Computed values

Ni7Ge3(100) surface in C2/m; r²SCAN (remark: on (100), O next to Ge and Ni, H to Ni); energy of dissociatively adsorbed H2O with adjacent fragments, using the r²SCAN functional: -0.36 eV